First-principles data

Calculations on rock-salt SrO with 2 Ba for Sr in 16 formula units (one quasi-random cell, stress-free, space group Fmmm, pseudocubic axes a ≤ b ≤ c, single domain at 0 K and fixed strain) with PBEsol (remark: not checked against measurements) yield an effective k value along c over ±1 MV/cm of 24.2, a field-induced polarization at 1 MV/cm along the c axis of 2.05 μC/cm² and an energy stored per unit volume in a 1 MV/cm field parallel to c of 1.02 J/cm³.
With LDA, we obtain for a (001) superlattice of perovskite SrTiO3 and SrHfO3 (3 and 1 cation planes in turn, stress-free, space group Pc, pseudocubic axes a ≤ b, single domain at 0 K and fixed strain) (remark: the same calculation in r2SCAN+rVV10 missed its lab check; functionals disagree on how polar it is; the cell is polar, so this may be a frozen ferroelectric's response; omits the quantum motion that keeps real SrTiO3 non-polar) a finite-field dielectric constant along the stacking direction between ±1 MV/cm of 85.5, a polarization induced by 1 MV/cm normal to the layers, in the stiffer sense of 7.45 μC/cm², an energy density stored at 1 MV/cm normal to the layers, in the stiffer sense of 3.66 J/cm³, a field-induced polarization under 1 MV/cm applied normal to the layers, in the softer field sense of 7.51 μC/cm² and an energy storage density at E = 1 MV/cm perpendicular to the layers, softer sense of the field of 3.69 J/cm³.
Calculations on rutile TiO2 with 1 Nd for Ti and 1 interstitial H in 16 formula units (lowest arrangement found, stress-free, space group P1, the ideal rutile cell's axes a ≤ b, single domain at 0 K and fixed strain) with PBEsol (remark: the same calculation in r2SCAN+rVV10 missed its lab check; the rutile cell is partly reconstructed; the rutile cell can't hold a distortion that may lower it; seems to include a switch that may be irreversible; the cell is polar, so this may be a frozen ferroelectric's response; undoped rutile TiO2 comes out much too soft) yield an effective k value along c over ±1 MV/cm of 326, an induced polarization P$_{ind}$ at E = 1 MV/cm (along c, stiffer polarity) of 15.91 μC/cm², a stored energy density U for a 1 MV/cm field in the less polarizable sense of the c axis of 6.95 J/cm³, an induced polarization at 1 MV/cm in the softer direction along the c axis of 41.61 μC/cm² and a dielectric energy storage density at 1 MV/cm along the more polarizable of the +c and −c directions of 16.40 J/cm³.
With LDA, we obtain for perovskite BaZrO3 with 1 Sc for Zr and 1 interstitial H in 8 formula units (lowest arrangement found, stress-free, space group Pm, pseudocubic axes a ≤ b ≤ c, single domain at 0 K and fixed strain) (remark: not checked against measurements) a secant permittivity along b between ±1 MV/cm of 46.6, an induced polarization ΔP$_b$ at 1 MV/cm (E ∥ b, polarity with the weaker response) of 4.02 μC/cm², an ESD at 1 MV/cm along b (stiffer bias polarity) of 1.99 J/cm³, a P$_{ind}$ along b at 1 MV/cm (softer field polarity) of 4.05 μC/cm² and a b-axis energy storage density (ESD) at 1 MV/cm in the softer sense of 2.02 J/cm³.
With LDA, we obtain for Ruddlesden-Popper Sr4Ti3O10 with 2 K for Sr and 2 Ta for Ti in 2 formula units (lowest arrangement found, stress-free, space group C2, the ideal Ruddlesden-Popper cell's axes a ≤ b, single domain at 0 K and fixed strain) (remark: the same calculation in r2SCAN+rVV10 missed its lab check; the Ruddlesden-Popper cell can't hold tilts that may lower it; the cell is polar, so this may be a frozen ferroelectric's response) a secant permittivity along b between ±1 MV/cm of 91.7, a ΔP$_b$ from 0 to 1 MV/cm (E ∥ b) of 8.03 μC/cm² and an ESD at 1 MV/cm along b of 3.71 J/cm³.
With LDA, we obtain for defective BaTiO$_3$ in the perovskite structure with 1 O vacancy and 2 Ti-site In per 8 f.u. (minimum-energy configuration among those sampled, fully optimized, P1 symmetry, a ≤ b ≤ c in pseudocubic notation, monodomain, clamped-cell response at 0 K) (remark: the same calculation in r2SCAN+rVV10 missed its lab check; seems to include a switch that may be irreversible; the cell is polar, so this may be a frozen ferroelectric's response) an effective k value along c over ±1 MV/cm of 94.7, an induced polarization P$_{ind}$ at E = 1 MV/cm (along c, stiffer polarity) of 2.95 μC/cm², a stored energy density U for a 1 MV/cm field in the less polarizable sense of the c axis of 1.40 J/cm³, an induced polarization at 1 MV/cm in the softer direction along the c axis of 13.63 μC/cm² and a dielectric energy storage density at 1 MV/cm along the more polarizable of the +c and −c directions of 1.43 J/cm³.
With r2SCAN+rVV10 with PBEsol's Born charges and ε∞, we obtain for the 8-formula-unit PbTiO$_3$ perovskite supercell with 1 Zr substituted for Ti (monodomain P4mm crystal, stress-free lattice, a ≤ b ≤ c in the pseudocubic frame, fixed-strain values at 0 K) (remark: this method missed its lab check; functionals give different forms of the perovskite cell; the cell is polar, so this may be a frozen ferroelectric's response) a secant permittivity along b between ±1 MV/cm of 120, a ΔP$_b$ from 0 to 1 MV/cm (E ∥ b) of 10.54 μC/cm² and an ESD at 1 MV/cm along b of 5.21 J/cm³.
With PBEsol, we obtain for rutile TiO2 with 1 In for Ti and 1 Cl for O in 16 formula units (lowest arrangement found, stress-free, space group Cm, the ideal rutile cell's axes a ≤ b, single domain at 0 K and fixed strain) (remark: the same calculation in r2SCAN+rVV10 missed its lab check; the rutile cell can't hold a distortion that may lower it; the cell is polar, so this may be a frozen ferroelectric's response; undoped rutile TiO2 comes out much too soft) an effective k value along c over ±1 MV/cm of 274, a field-induced polarization at 1 MV/cm along the c axis of 24.15 μC/cm² and an energy stored per unit volume in a 1 MV/cm field parallel to c of 9.65 J/cm³.
With PBEsol, we obtain for (Y, Al) co-substituted perovskite BaTiO$_3$ (1 Y on Ba sites and 1 Al on Ti sites per 8 formula units) (single SQS, zero stress, Cm, pseudocubic a ≤ b ≤ c, monodomain, 0 K, clamped) (remark: the same calculation in r2SCAN+rVV10 missed its lab check; seems to include a switch that may be irreversible; the cell is polar, so this may be a frozen ferroelectric's response) a secant permittivity along b between ±1 MV/cm of 169, an induced polarization ΔP$_b$ at 1 MV/cm (E ∥ b, polarity with the weaker response) of 8.51 μC/cm², an ESD at 1 MV/cm along b (stiffer bias polarity) of 3.77 J/cm³, a P$_{ind}$ along b at 1 MV/cm (softer field polarity) of 21.22 μC/cm² and a b-axis energy storage density (ESD) at 1 MV/cm in the softer sense of 6.30 J/cm³.
With PBEsol, we obtain for Mg-doped rock-salt BaO (1 Mg replacing Ba in 16 formula units) (monodomain R3m crystal, stress-free lattice, a ≤ b ≤ c in the pseudocubic frame, fixed-strain values at 0 K) (remark: not checked against measurements; the cell is polar, so this may be a frozen ferroelectric's response) an effective k value along c over ±1 MV/cm of 49.8, an induced polarization P$_{ind}$ at E = 1 MV/cm (along c, stiffer polarity) of 4.10 μC/cm², a stored energy density U for a 1 MV/cm field in the less polarizable sense of the c axis of 2.00 J/cm³, an induced polarization at 1 MV/cm in the softer direction along the c axis of 4.55 μC/cm² and a dielectric energy storage density at 1 MV/cm along the more polarizable of the +c and −c directions of 2.28 J/cm³.
With PBEsol, we obtain for Ti_Mg + V_Mg co-doped rocksalt MgO (2 and 2 per 16 f.u.) (lowest-energy arrangement found, stress-free relaxation, SG C2/m, pseudocubic axes chosen so a ≤ b ≤ c, single domain at 0 K with strain fixed) (remark: not checked against measurements; r2SCAN+rVV10 misses the rise in permittivity seen in real (Be,Mg)O films) a secant permittivity along b between ±1 MV/cm of 19.8, a ΔP$_b$ from 0 to 1 MV/cm (E ∥ b) of 1.67 μC/cm² and an ESD at 1 MV/cm along b of 0.83 J/cm³.
With PBEsol, we obtain for perovskite BaZrO3 with 1 Ca for Zr and 1 O vacancy in 8 formula units (lowest arrangement found, stress-free, space group Pm, pseudocubic axes a ≤ b ≤ c, single domain at 0 K and fixed strain) (remark: not checked against measurements; the cell is polar, so this may be a frozen ferroelectric's response) a relative permittivity ε$_r$ in the a direction from the D–E chord between ±1 MV/cm of 50.0, an a-axis polarisation induced by a field of 1 MV/cm in the less polarisable sense of 4.27 μC/cm², a W$_{st}$ (1 MV/cm, E ∥ a, stiffer sense) of 2.13 J/cm³, a P$_{ind}$ at 1 MV/cm along the more polarizable of +a and −a of 4.40 μC/cm² and a stored energy density ∫E dP from 0 to 1 MV/cm along a, in the softer sense of 2.21 J/cm³.
Calculations on (Na, Nb) co-substituted perovskite CaTiO$_3$ (2 Na on Ca sites and 2 Nb on Ti sites per 8 formula units) (one stress-free quasi-random supercell, space group: P1, pseudocubic axes: a ≤ b ≤ c, single domain, temperature: 0 K, strain: fixed) with PBEsol (remark: the same calculation in r2SCAN+rVV10 missed its lab check; the perovskite cell's tilts and polarity may come from its cation order; the cell is polar, so this may be a frozen ferroelectric's response; r2SCAN+rVV10 overestimates undoped CaTiO3's permittivity) yield a relative permittivity ε$_r$ in the a direction from the D–E chord between ±1 MV/cm of 135, an a-axis polarisation induced by a field of 1 MV/cm in the less polarisable sense of 10.09 μC/cm², a W$_{st}$ (1 MV/cm, E ∥ a, stiffer sense) of 4.46 J/cm³, a P$_{ind}$ at 1 MV/cm along the more polarizable of +a and −a of 13.63 μC/cm² and a stored energy density ∫E dP from 0 to 1 MV/cm along a, in the softer sense of 5.72 J/cm³.
With LDA, we obtain for the anatase polymorph of TiO$_2$ doped substitutionally with 1 Lu (for Ti) and interstitially with 1 H per 16 formula units (lowest-energy arrangement found, stress-free, space group Pm, axes of the ideal anatase cell with a ≤ b, single domain at 0 K, clamped strain) (remark: the same calculation in r2SCAN+rVV10 missed its lab check) a relative permittivity ε$_r$ in the a direction from the D–E chord between ±1 MV/cm of 64.9, an a-axis polarisation induced by a field of 1 MV/cm in the less polarisable sense of 5.03 μC/cm², a W$_{st}$ (1 MV/cm, E ∥ a, stiffer sense) of 2.40 J/cm³, a P$_{ind}$ at 1 MV/cm along the more polarizable of +a and −a of 6.30 μC/cm² and a stored energy density ∫E dP from 0 to 1 MV/cm along a, in the softer sense of 2.95 J/cm³.
With PBEsol, we obtain for rutile TiO2 with 4 V for Ti and 1 Ti vacancy in 16 formula units (lowest arrangement found, stress-free, space group C2, the ideal rutile cell's axes a ≤ b, single domain at 0 K and fixed strain) (remark: the same calculation in r2SCAN+rVV10 missed its lab check; functionals disagree on how polar it is; seems to include a switch that may be irreversible; the cell is polar, so this may be a frozen ferroelectric's response; undoped rutile TiO2 comes out much too soft) a secant permittivity along b between ±1 MV/cm of 242, an induced polarization ΔP$_b$ at 1 MV/cm (E ∥ b, polarity with the weaker response) of 14.51 μC/cm², an ESD at 1 MV/cm along b (stiffer bias polarity) of 6.15 J/cm³, a P$_{ind}$ along b at 1 MV/cm (softer field polarity) of 28.20 μC/cm² and a b-axis energy storage density (ESD) at 1 MV/cm in the softer sense of 6.15 J/cm³.
Calculations on the Ruddlesden-Popper phase Sr$_4$Ti$_3$O$_{10}$ with 2 La-for-Sr and 2 Sc-for-Ti substitutions per 2 formula units (lowest-energy ordering found, zero-stress cell, space group P1, in-plane axes of the ideal RP cell labeled a ≤ b, single domain at 0 K under fixed strain) with PBEsol (remark: the same calculation in r2SCAN+rVV10 missed its lab check; the Ruddlesden-Popper cell can't hold tilts that may lower it; the cell is polar, so this may be a frozen ferroelectric's response) yield a relative permittivity ε$_r$ in the a direction from the D–E chord between ±1 MV/cm of 87.2, an a-axis polarisation induced by a field of 1 MV/cm in the less polarisable sense of 5.67 μC/cm², a W$_{st}$ (1 MV/cm, E ∥ a, stiffer sense) of 2.57 J/cm³, a P$_{ind}$ at 1 MV/cm along the more polarizable of +a and −a of 9.59 μC/cm² and a stored energy density ∫E dP from 0 to 1 MV/cm along a, in the softer sense of 4.16 J/cm³.